Calculated properties

Within r²SCAN+rVV10 with HSE06 band edges, F-43m GaAs(100) with an I-42d CdSnP2(100) overlayer, lattice match 2 (remark: not checked against measurements) is found to have a valence offset (film less substrate) of -0.38 eV and a conduction offset (film less substrate) of -0.49 eV.
Within HSE06, P-4m2 CdZnTe2(100) [zincblende (110)] with a F-43m CdSe(110) overlayer, lattice match 2 (remark: not checked against measurements) is found to have a valence offset (film less substrate) of -0.93 eV and a conduction offset (film less substrate) of -1.08 eV.
Within r²SCAN+rVV10 with HSE06 band edges, Fm-3m Rb2Te(110) on F-43m InAs(110) is found to have a valence offset (film less substrate) of -0.93 eV and a conduction offset (film less substrate) of 1.30 eV.
Measurements on the interface of Ge with CuBr find a valence band offset of 0.7 eV (in size, photoemission) and a conduction band offset of 1.6 eV (in size, photoemission). Within r²SCAN+rVV10 with dielectric-dependent hybrid r²SCAN band edges, F-43m CuBr(110) on Fd-3m Ge(110), fit 2 (remark: this method missed its lab check) is found to have a valence offset (film less substrate) of -1.08 eV and a conduction offset (film less substrate) of 0.98 eV.
Within r²SCAN+rVV10 with HSE06 band edges, P3121 BaZnO2(01-12) with an I-42d AgGaSe2(101) overlayer is found to have a valence offset (film less substrate) of 1.61 eV and a conduction offset (film less substrate) of -0.98 eV.
Within r²SCAN+rVV10 with HSE06 band edges, Pna21 MgSiN2(010) with an I41/a BaMoO4(101) overlayer is found to have a valence offset (film less substrate) of -2.83 eV and a conduction offset (film less substrate) of -2.90 eV.
Within r²SCAN+rVV10 with HSE06 band edges, Pm-3m CsAu(110) with a Fd-3m Ca2Ta2O7(110) overlayer is found to have a valence offset (film less substrate) of -1.59 eV and a conduction offset (film less substrate) of 1.05 eV.
I41/a BaMoO4(001) with a P-4m2 Ga2AsP(001) [zincblende (100)] overlayer was studied in r²SCAN+rVV10 with HSE06 band edges, where its valence offset (film less substrate) equals 4.47 eV and its conduction offset (film less substrate) equals 0.70 eV.
Pnnm PtO2(100) with a P-4m2 InGaP2(112) [zincblende (110)] overlayer was studied in r²SCAN+rVV10 with HSE06 band edges, where its valence offset (film less substrate) equals 0.51 eV and its conduction offset (film less substrate) equals 0.18 eV.
Within r²SCAN+rVV10 with HSE06 band edges, Pnma CaH2(001) with a Pnma ThSe2(101) overlayer is found to have a valence offset (film less substrate) of -0.29 eV and a conduction offset (film less substrate) of -3.37 eV.
I-42d AgAlTe2(110) with a C2/m Ga4GeO8(001) overlayer was studied in r²SCAN+rVV10 with HSE06 band edges, where its valence offset (film less substrate) equals -3.08 eV and its conduction offset (film less substrate) equals -0.79 eV.
Within r²SCAN+rVV10 with dielectric-dependent hybrid r²SCAN band edges, I-42d AgInS2(110) on I-42d AgAlSe2(110), fit 2 (remark: not checked against measurements) is found to have a valence offset (film less substrate) of 0.02 eV and a conduction offset (film less substrate) of -1.01 eV.